| Formula | Space group | System | Functional | Remark | Result |
|---|---|---|---|---|---|
| Si(111), with one H on each top Si atom, then modified (added HCl: 5.2 per nm²) | - | recoil ejection of H from the surface, kick along the outward normal to the H atom, which has 1 H-Si bond to the surface and lies 2.27 Å below the highest atom, 1.15 nm² cell at 0 K | r²SCAN | on a coarse k-mesh that may miss the band edges | theoretical band gap of the slab (before the kick) 1.60 eV |
| BaTiO3(001) surface | P4mm | tetragonal perovskite structure, 16.5 Å slab, with a stepped cut in a cell of 7.94 × 7.94 Å | r²SCAN | in r2SCAN the structure is unstable, or nearly so, even before it's strained; may depend on the slab's thickness; on a k-mesh that may miss the band edges | theoretical band gap of the slab (with its surface states) 1.49 eV |
| NH2/NH-covered β-Si3N4(0001) (6.0/6.0 per nm²) after addition of HF at 1.3 per nm² | - | recoil ejection of NH3 from the surface, non-covalently held NH3, kicked as one body along the outward surface normal, N depth 0.64 Å from the topmost atom, 1.50 nm² cell, 0 K | r²SCAN | on a coarse k-mesh that may miss the band edges | theoretical band gap of the slab (before the kick) 4.20 eV |
| SiO2 α-quartz (0001) with 9.7 Q2 silanols per nm², subsequently modified by adding 0.7 HF per nm² | - | recoil ejection of SiF(OH) from the surface, recoil group: whole SiF(OH), direction: outward normal, Si-O bonds to surface: 2, depth of group's Si below highest atom: 3.17 Å, cell: 1.44 nm², temperature: 0 K | r²SCAN | on a coarse k-mesh that may miss the band edges | theoretical band gap of the slab (before the kick) 6.43 eV |
| MgO(100) slab, bare before O was replaced by 2 Cl at 5.7 per nm² | - | recoil ejection of Mg from the surface, momentum imparted along the outward normal to Mg lying 1.42 Å below the uppermost atom and held to the surface by 6 Mg-Cl bonds, 1.41 nm² surface cell at 0 K | r²SCAN | on a coarse k-mesh that may miss the band edges | theoretical band gap of the slab (before the kick) 4.21 eV |